formula & symmetry & system & functional & remark & mean clamped-ion dielectric constant & static refractive index n(0) averaged over directions \\
\hline
Ca$_{2}$GeSe$_{4}$Sn & P2/m, no. 10 & -2.25% biaxial strain in the (001) plane, other dimensions held & GGA-PBEsol & doubtful & 10.73 & 3.275 \\
CaCdAsH & P63mc & +1.5% uniaxial strain along [11-20], other dimensions held & GGA-PBEsol & doubtful & 9.713 & 3.117 \\